{"formula": "Ti2ZrC3", "sg": "I4/mmm, #139", "case": "boron substitutional on carbon (next to 2 Ti and 4 Zr), 1 in 15", "xc": "r2SCAN meta-GGA", "cell parameter a [angstrom]": 3.183, "c-axis lattice parameter [angstrom]": 13.39, "avg. dopant–NN distance (6 neighbors) [angstrom]": 2.298, "volume change per atom [%]": 0.748}
{"formula": "Heusler Co2FeGe", "case": "aluminum substitutional on cobalt, 1 in 16", "xc": "r2SCAN meta-GGA", "cell parameter a [angstrom]": 5.737, "avg. dopant–NN distance (8 neighbors) [angstrom]": 2.551, "volume change per atom [%]": 1.776}
{"formula": "Pd6MoMg", "sg": "P4/mmm, #123", "xc": "r2SCAN meta-GGA", "cell parameter a [angstrom]": 3.904, "c-axis lattice parameter [angstrom]": 7.870}
{"formula": "ordered PbS0.25Se0.5Te0.25", "sg": "P2/m, #10", "case": "iodine substitutional on tellurium, 1 in 4", "xc": "r2SCAN meta-GGA", "cell parameter a [angstrom]": 7.628, "cell parameter along the b axis [angstrom]": 4.466, "c-axis lattice parameter [angstrom]": 7.618, "avg. dopant–NN distance (6 neighbors) [angstrom]": 3.308, "volume change per atom [%]": 1.316}
{"formula": "Ag3LaSb2", "sg": "P-3m1, #164", "xc": "r2SCAN meta-GGA", "cell parameter a [angstrom]": 4.685, "c-axis lattice parameter [angstrom]": 7.551, "volumetric mass density [g/cm³]": 8.168, "average nearest-neighbour interatomic distance [angstrom]": 2.920, "shortest interatomic distance d_min [angstrom]": 2.834}
{"formula": "TiPdGe", "sg": "P63mc", "xc": "r2SCAN meta-GGA", "cell parameter a [angstrom]": 4.190, "c-axis lattice parameter [angstrom]": 6.312, "volumetric mass density [g/cm³]": 7.853, "average nearest-neighbour interatomic distance [angstrom]": 2.555, "shortest interatomic distance d_min [angstrom]": 2.498}
{"formula": "FeSc3Si3", "sg": "C2/m, #12", "case": "nickel substitutional on iron, 1 in 6", "xc": "r2SCAN meta-GGA", "cell parameter a [angstrom]": 9.863, "cell parameter along the b axis [angstrom]": 3.964, "c-axis lattice parameter [angstrom]": 12.76, "avg. dopant–NN distance (4 neighbors) [angstrom]": 2.316, "volume change per atom [%]": 0.013}
{"formula": "W2SeTe3", "sg": "P-3m1", "xc": "r2SCAN+rVV10", "cell parameter a [angstrom]": 3.476, "c-axis lattice parameter [angstrom]": 27.95}
{"formula": "Mo3W2Ta3P8", "sg": "Pm, #6", "xc": "r2SCAN meta-GGA", "cell parameter a [angstrom]": 5.665, "cell parameter along the b axis [angstrom]": 3.258, "c-axis lattice parameter [angstrom]": 12.94}
{"formula": "Ga4Ag2PdBa", "sg": "R-3m, #166", "xc": "r2SCAN meta-GGA", "cell parameter a [angstrom]": 4.405, "c-axis lattice parameter [angstrom]": 29.57, "volumetric mass density [g/cm³]": 7.402, "average nearest-neighbour interatomic distance [angstrom]": 2.761, "shortest interatomic distance d_min [angstrom]": 2.645}
{"formula": "Ga6P5As", "sg": "P31m, #157", "xc": "HSE06 hybrid DFT", "cell parameter a [angstrom]": 6.717, "c-axis lattice parameter [angstrom]": 6.387, "volumetric mass density [g/cm³]": 4.313, "average nearest-neighbour interatomic distance [angstrom]": 2.372, "shortest interatomic distance d_min [angstrom]": 2.357}
{"formula": "tungsten digermanide (WGe2)", "sg": "I4/mmm, #139", "case": "antimony substitutional on tungsten, 1 in 9", "xc": "r2SCAN meta-GGA", "cell parameter a [angstrom]": 3.373, "c-axis lattice parameter [angstrom]": 8.317, "avg. dopant–NN distance (10 neighbors) [angstrom]": 2.887, "volume change per atom [%]": 4.721}
{"formula": "Sr3Fe2GaO9", "sg": "P-3m1", "case": "Zn substituting for Fe, 1 in 6", "xc": "r2SCAN meta-GGA", "cell parameter a [angstrom]": 5.420, "c-axis lattice parameter [angstrom]": 6.652, "avg. dopant–NN distance (6 neighbors) [angstrom]": 2.033, "volume change per atom [%]": 0.534}
{"formula": "Nb3Si2", "sg": "P4/mbm, #127", "case": "iron substitutional on niobium (4-fold site), 8.33% Fe", "xc": "r2SCAN meta-GGA", "cell parameter a [angstrom]": 6.670, "c-axis lattice parameter [angstrom]": 3.513, "avg. dopant–NN distance (4 neighbors) [angstrom]": 2.566, "volume change per atom [%]": -1.573}
{"formula": "Cs2BaThS4", "sg": "P2/m", "case": "As substituting for S (next to 1 Th), 12.5% As", "xc": "r2SCAN meta-GGA", "cell parameter a [angstrom]": 7.868, "cell parameter along the b axis [angstrom]": 4.373, "c-axis lattice parameter [angstrom]": 8.547, "mean nearest-neighbor distance d_NN of the dopant site [angstrom]": 2.989, "volume change per atom [%]": 2.048}
{"formula": "Zr3CuAl3Ge2", "sg": "P-62m", "xc": "r2SCAN meta-GGA", "cell parameter a [angstrom]": 6.803, "c-axis lattice parameter [angstrom]": 3.825}